interstitial H near the HfO2/In-terminated InP(001) interface, 6.2 Å into the InP from interface 2, the lower cation-terminated (001) face of InP against HfO2, bonded to 1 P at charge +1, bonded to 1 In at charge -1
functional: r²SCAN
remark: one site in one model; a metastable level in HSE06; its depth differs with its charge; the same calculation in HSE06 missed its lab check
transition level above valence band of InP (0/-1): 0.68 eV